HBr on the α-cristobalite SiO2(101) facet with 4.9 OCH3 moieties per nm², 0.61 intact molecules per nm² by r2SCAN+rVV10 (remark: distant slab atoms move, so it may depend on the cell's size; at best metastable, as a reacted form is lower in r2SCAN+rVV10) -> shortest hydrogen bond donated by the adsorbate's Br-H group, H···O distance 1.71 Å, maximum change in Br–H bond length upon adsorption 0.051 Å